α-quartz SiO2(10-10) with 7.6 vicinal silanols per nm², ordered monolayer of the silanetriol C12H28O3Si (O-H* + R-Si(OH)3 → O-Si(OH)2R* + H2O, R = dodecyl), areal density 3.82 nm⁻², 1-molecule supercell; optB88-vdW on rev-vdW-DF2 geometries (remark: this kind of calculation missed its lab check; such changes were mostly too negative; the silanes aren't cross-linked); vacuum level shift ΔE_vac on coating, excluding band bending -0.20 eV
ZnTe (zinc telluride), tellurium-site phosphorus complexed with tellurium-site chlorine, charge 0, Cs symmetry, local vibrational mode: the 8th highest of 9, mostly of atoms other than the defect's P and Cl, in a phonon gap; r2SCAN meta-GGA (remark: its lab check passed, but had no case like this); harmonic vibrational wavenumber 147 cm⁻¹
Ge (germanium) (space group Fd3̄m, No. 227), (111) cleavage through a layer of substitutional P on Ge sites, P at the cleaved surface after relaxation, P areal density 1.79 nm⁻², i.e. 1 per 4 in-plane primitive cells, uncharged cell, interlayer spacing 2.46 Å at the cut; r2SCAN meta-GGA; Bader charge on P -0.53 e; minimum P-Ge distance 2.404 Å; P height above the topmost host atom -0.42 Å; μ(P) 0.00 μ_B
monoclinic (P21/c) HfO₂ with La on 3.12% and Y on 3.12% of cation sites and compensating vacancies on 1.56% of O sites, fully relaxed, single Hf₃₀LaYO₆₃ SQS; DFT-LDA (remark: not checked against measurements); theoretical band gap (counting any defect levels) 3.48 eV
dissociation of adsorbed CuI into Cu and I on the Al-terminated (001) surface of θ-CuAl₂ at a C₂H₅ precoverage of 6.2 nm⁻², in-plane cell area 1.46 nm²; harmonic transition-state theory on RPBE//rev-vdW-DF2 (remark: the layer has a lower arrangement that the search missed; the barrier may be too high, as the path starts above the reactants' lowest state; the saddle has no imaginary mode on a rigid slab; the surface itself rearranges); log10 of the reactive sticking probability at 300 °C, assuming no blocking by the layer -0.2
beta-Ga2O3 (space group C2/m), Be on Ga's site next to Fe on Ga's site, charge -1, spin 5/2, on the Ga site with 4 O at a mean 1.84 Å and the Ga site with 6 O at a mean 2.00 Å, about C1 symmetry, nucleus: Be with 4 O at 1.65 to 1.81 Å, part of the defect, 3.17 Å from the atom with the most spin; PBEsol on HSE06 geometries; isotropic hyperfine coupling constant for ⁹Be -0.38 MHz; axial hyperfine constant (A∥ − a_iso)/2 of the ⁹Be nucleus -0.37 MHz; quadrupole interaction constant eQV_zz/h for ⁹Be 0.34 MHz; atomic spin population (Voronoi partitioning) 0.010 electrons
oxidation of the Ge–H bond in the Ge cluster model Ge(GeH₃)(OH)₂-H by H₂O₂ in aqueous solution, 3 extra explicit H2O, [etchant] = 1 M, multistep oxidation pathway; ωB97M-V/C-PCM//B3LYP-D4 (remark: this method missed its lab check; the change with temperature is unreliable; ωB97M-V's barriers for Ge and SiGe are far above those from measured etch rates); log10 of the Eyring rate constant per bond (s⁻¹) at 80 °C and 1 M etchant -9.7
reconstructed bare β-Si₃N₄(0001), one impact of a neutral 50 eV Ar atom, polar angle 75° from the surface normal, flight line 1.55 Å from N 0.5 Å down from the top and 1.64 Å from Si 0.9 Å down from the top, slab temperature 0 K, depth = distance below the highest host atom, negative if above; r2SCAN molecular dynamics (remark: one trajectory, not a mean); slab kinetic energy at 168.1 fs 3.61 eV